According to BEEF-vdW, NiSi [Pmmn] (+4.5% shear strain between [010] and [100]) has a softest optical mode frequency at q = 0 (negative if unstable) of 164.0 cm-1.
According to hybrid DFT (HSE06), KAcPb2Se4 [I4/mmm] has a calculated energy band gap of 1.53 eV.